[Co(C₂H₇NO)(H₂O)₄]³⁺(aq), octahedral, singlet, ligand bound by 1 alcohol OH and 1 amine N, protonated at coordinated alcohol O; ligand, in any protonation state: ethanolamine
functional: B3LYP-D4/C-PCM with 12 explicit outer waters
mean bond length from Co to the ligand's alcohol OH: 1.926 Å
⟨r(Co–N_amine)⟩: 1.933 Å
mean Co–O(water) bond distance: 1.922 Å
number of H-bonds donated to outer-shell waters: 10
hydrogen-bond number NHB (donor: outer waters, acceptor: solute): 0.00